First-principles data

formula & space group & theory & total magnetic moment per atom [μ_B/atom] \\
\hline
Cu2PSe4F & No. 20 & r²SCAN+rVV10 & 0.0 \\
Ga3Ni6VTa2 & No. 139 & r2SCAN meta-GGA & 0.0 \\
TiAlS3 & No. 70 & r²SCAN+rVV10 & 0.0 \\
SrLiP & No. 194 & r2SCAN meta-GGA & 0.0 \\